{"formula": "clean (111) surface of copper", "case": "reaction Ru(EtCp)2 → C14H17Ru* + H* (by C-H scission; Ru(EtCp)2 = bis(ethylcyclopentadienyl)ruthenium) at a full inhibitor layer of butyl(dimethylamino)dimethylsilane (bound by SiMe2(nBu)(NMe2) → SiC8H20N* + ½ H2; 1.3 per nm²), less one molecule per cell,, 1.48 nm² cell, gas at 10 Pa", "xc": "transition-state theory on rev-vdW-DF2//r2SCAN+rVV10", "remark": "not checked against measurements; an unconfirmed saddle; the inhibitors move aside, over an unknown barrier; with estimated vibrations", "Arrhenius activation energy Ea with the adsorbed state as initial state, T = 250 °C [eV]": 1.49, "lg(k/s⁻¹) for the reaction starting from the adsorbed state, 250 °C": -0.5, "log10 of the reverse rate constant in s⁻¹ at 250 °C": 8.8, "log10 of the reaction probability per surface collision at 250 °C": -10.7}
{"formula": "a-SiO2 with an OH site density of 4.1 sites/nm²", "case": "reaction AlH3(NMe3) → AlH3* + NMe3 (AlH3(NMe3) = trihydrido(trimethylamine)aluminium) at a full inhibitor layer of (dimethylamino)trimethylsilane (bound by SiMe3(NMe2) + H* → SiC3H9* + C2H7N; 2.8 per nm²), 1.45 nm² cell, gas at 10 Pa", "xc": "transition-state theory on rev-vdW-DF2//r2SCAN+rVV10", "remark": "not checked against measurements; from a constrained structure, not a true saddle; one patch of a glass that a learned potential made; the products lie above the transition state; the slab has a lower form; with estimated vibrations", "Arrhenius activation energy Ea with the adsorbed state as initial state, T = 250 °C [eV]": 0.54, "lg(k/s⁻¹) for the reaction starting from the adsorbed state, 250 °C": 7.5, "log10 of the reaction probability per surface collision at 250 °C": -6.6}
{"formula": "clean (110) surface of tungsten", "case": "reaction WF6 → WF5* + F*, 1.13 nm² cell, gas at 10 Pa", "xc": "transition-state theory on r2SCAN+rVV10", "remark": "this method missed its lab check on sticking probabilities; a lower, reacted state exists", "Arrhenius activation energy Ea with the adsorbed state as initial state, T = 250 °C [eV]": 0.09, "log10 of the attempt frequency for reaction from the adsorbed state in s⁻¹ at 250 °C": 12.3, "lg(k/s⁻¹) for the reaction starting from the adsorbed state, 250 °C": 11.4, "log10 of the reverse rate constant in s⁻¹ at 250 °C": -3.3, "log10 of the reaction probability per surface collision at 250 °C": 0.0}
{"formula": "a-HfO2 with an OH site density of 6.7 sites/nm²", "case": "reaction O-[C6H12BO2]* + Hf(NMe2)4 → O-Hf(NMe2)3* + [C6H12BO2]NMe2 (Hf(NMe2)4 = tetrakis(dimethylamido)hafnium) at a full inhibitor layer of pinacolborane (bound by HBpin + H* → BC6H12O2* + H2; 3.3 per nm²), less one molecule per cell,, 1.19 nm² cell, gas at 10 Pa", "xc": "transition-state theory on HSE06-D3(BJ)//r2SCAN+rVV10", "remark": "not checked against measurements; from a constrained structure, not a true saddle; one patch of a glass that a learned potential made; the true top may be higher; with estimated vibrations", "Arrhenius activation energy Ea with the adsorbed state as initial state, T = 250 °C [eV]": 1.58, "lg(k/s⁻¹) for the reaction starting from the adsorbed state, 250 °C": -7.7, "log10 of the reverse rate constant in s⁻¹ at 250 °C": 10.0, "log10 of the reaction probability per surface collision at 250 °C": -18.4}